Computed values

We ran RPBE//rev-vdW-DF2 on the reaction SiCl2I2* → SiClI2* + Cl* on Si-terminated HfSi(210) (axes b < c < a) (remark: a pose with a barely broken bond is lower; it probably has a faster way to split) and found that its activation barrier from the adsorbed reactant is 0.20 eV.